Calculated properties

Task: estimate the r²SCAN+rVV10//rev-vdW-DF2 result for the reaction Ta(CH3OH)(CH3O)2N* → Ta(CH3O)2N* + CH3OH* on N-terminated ε-TaN(10-11) (remark: the same calculation in rev-vdW-DF2 missed its lab check; the barrier may be too low, as DFT didn't follow the whole path).
Answer: activation barrier from the adsorbed reactant 0.36 eV

Task: estimate the r²SCAN+rVV10//rev-vdW-DF2 result for AlCl₃* decomposition to AlCl₂* + Cl* over Al/Ni-terminated NiAl(110) with 22.4 atoms/nm² of predeposited nickel (0.94 nm² cell) (remark: the same calculation in rev-vdW-DF2 missed its lab check on clean surfaces' barriers; the surface itself rearranges; may include the slab's own magnetism; the program warned about an electronic state; the layer rearranges into a higher form than its reference, and a lower one may exist).
Answer: activation barrier from the adsorbed reactant 0.32 eV